In-site-doped In₂O₃ (Ia-3) with [Lu]/([Lu] + [In]) = 3.12% (9.5×10²⁰ cm⁻³) (neutral impurity under periodic boundary conditions, site surrounded by 6 O, site-symmetry group 2, cell held at the undoped r2SCAN lattice, without spin-orbit coupling) was studied in r²SCAN (remark: not checked against measurements; another form is close in energy, and other methods may prefer it), where its dopant-induced VB edge shift (host-core reference) equals -0.011 eV, its fraction of spectral weight preserved at the valence band edge equals 97 %, its projection of the VBM state onto Lu equals 0.1 %, its EC(doped) − EC(undoped) with the host cores aligned equals 0.084 eV, its unfolded spectral weight of the conduction band minimum equals 98 % and its fraction of the conduction band edge state on lutetium equals 0.9 %.

Pt₅AgSi (P4/mmm) (DFT-r2SCAN optimised crystal structure) was studied in PBEsol + Boltzmann transport with a constant relaxation time (remark: the same calculation in r2SCAN missed its lab check on Hall coefficients for a constant mean free path; the mean Hall coefficient's sign depends on the scattering that is assumed; may not be converged), where its 295 K ordinary Hall coeff. (low field, B along a, − for electrons, + for holes) equals -0.385 ×10⁻¹⁰ m³/C, its ordinary Hall resistivity per unit field ρH/B at 295 K for weak B along c (negative for electron-like conduction) equals -1.14 ×10⁻¹⁰ m³/C and its ordinary RH at 295 K (low-field limit, directional average, negative if electron-like) equals -0.636 ×10⁻¹⁰ m³/C.